First-principles data

C12H17NS (P2_1)
functional: hybrid DFT (HSE06)
computed energy band gap: 4.45 eV

Sr3Cu4Ge4 (Immm)
functional: DFT (r2SCAN)
computed energy band gap: 0.00 eV